Simulation summary

We ran r²SCAN+D3(BJ) on C<sub>3</sub>IN (space group P2<sub>1</sub>/m, no. 11) and found that its computed band gap is 3.26 eV.

When FeMg<sub>5</sub>Pd<sub>4</sub> (space group P4/mmm, no. 123) is calculated with MACE-MPA-0 (machine-learned potential) (remark: doubtful: it relaxed to a cell whose proportions differ from the given one's by over 8%), the atomic volume is 15.9 Å³/atom.

When AlMg<sub>2</sub>Ni (space group P6<sub>3</sub>/mmc, no. 194) is calculated with hybrid DFT (HSE06), the atomic volume is 16.6 Å³/atom.

When Cd<sub>2</sub>InNaS<sub>4</sub> (space group I-42m, no. 121) is calculated with DFT (LDA), the computed band gap is 1.26 eV.

We ran PBEsol+SOC on O<sub>6</sub>SnV<sub>2</sub> (space group P-31m, no. 162) (spins alternating (0001) planes) and found that its electronic DOS in a window of about ±0.4 eV centered on the Fermi energy is 0.479 states/eV per atom, its largest atomic spin magnetic moment is 0.810 Bohr magnetons and its magnitude of the largest atomic orbital magnetic moment is 0.022 Bohr magnetons.

We ran GFN1-xTB (tight binding) on NbMo3S7Se (space group Cm) and found that its computed band gap is 0.00 eV.

We ran LAK on Ba5As2OTe (space group P4/mmm) and found that its atomic volume is 37.5 Å³/atom.

When Co<sub>2</sub>Ga<sub>2</sub>Yb (space group I4/mmm, no. 139) (-3% biaxial strain in the (001) plane) is calculated with MN12-SX, the electronic DOS in a window of about ±0.2 eV centered on the Fermi energy is 0.529 states/eV per atom.